First-principles data

We ran r2SCAN meta-GGA on Zr4CoN2 (space group Cmcm) and found that its volume per atom is 15.0 A^3/atom.
When Cu2BaGeSe4 (space group I222, No. 23) is calculated with r2SCAN+rVV10 shifted to the HSE06 gap, the RI at 589 nm (along a) is 3.06, the refractive index at 589 nm for light polarized along b is 2.88 and the index of refraction along c at a wavelength of 589 nm is 2.84.
When ThMg3Rh4 (space group R-3m) is calculated with r2SCAN meta-GGA, the Bader partial charge averaged over Th sites is 1.45 e, the Bader partial charge averaged over Mg sites is 1.57 e and the Bader partial charge averaged over Rh sites is -1.54 e.
When D022 TaNi3 (space group I4/mmm) is calculated with r2SCAN meta-GGA, the volume-normalized absorption cross section of a small nanosphere in water (400–700 nm) is 7.2 μm²/μm³ and the volume-normalized absorption cross section of a small nanosphere in water (700–1350 nm) is 3.3 μm²/μm³.
We ran r2SCAN meta-GGA on Nb6Mo5Mn (space group Immm) and found that its largest local spin moment inside an integration sphere is 3.07 μ_B.
We ran r2SCAN meta-GGA on CrNdGe3 (space group P63/mmc, No. 194) and found that its ε_2^inter(3 eV) is 21 and its ε_2^inter(5 eV) is 11.
We ran r2SCAN meta-GGA on PtSrF6 (space group R-3m, No. 166) and found that its band gap pressure coefficient is 7.5 meV/GPa, its computed change in band gap per unit volumetric strain is -0.48 eV, its computed derivative of the smallest direct gap with respect to ln V is -0.94 eV and its bulk modulus is 64.6 GPa.
When Hf4GaGe7 (space group I-4m2) is calculated with r2SCAN meta-GGA, the bulk modulus B is 122 GPa.
We ran r2SCAN+rVV10 on LiNb2OTe4Cl10 (space group P1) and found that its electric field gradient V_zz at Li is -0.06 ×10²¹ V/m², its Li quadrupolar asymmetry parameter η_Q is 0.98, its Li quadrupolar coupling constant C_Q (absolute value) is 0.059 MHz, its highest-frequency Li NQR line is 0.034 MHz, its electric field gradient V_zz at O is 1.45 ×10²¹ V/m² and its O quadrupolar asymmetry parameter η_Q is 0.09.
We ran r2SCAN meta-GGA on Sn2RhSc6 (space group P-62m, No. 189) and found that its ε_2^inter(0.5 eV) is 49, its ε_2^inter(0.75 eV) is 40, its ε_2^inter(1 eV) is 30, its ε_2^inter(1.25 eV) is 22, its ε_2^inter(1.5 eV) is 14 and its ε_2^inter(2 eV) is 12.
We ran r2SCAN+U on Cu3GeO4 (space group I-42m, No. 121) and found that its Bader partial charge averaged over Cu sites is 0.85 e, its Bader partial charge averaged over Ge sites is 2.42 e and its Bader partial charge averaged over O sites is -1.24 e.
When Np3TlCs4O12 (space group I4/mmm, No. 139) is calculated with r2SCAN+U, the Cs 5p electron count per atom (filled states) is 5.9, the normalized first moment of the occupied Cs 5p projected density of states about the VBM is -6.39 eV, the Tl 6s electron count per atom (filled states) is 1.8, the normalized first moment of the occupied Tl 6s projected density of states about the VBM is -2.67 eV, the Tl 6p electron count per atom (filled states) is 0.6 and the normalized first moment of the occupied Tl 6p projected density of states about the VBM is -3.91 eV.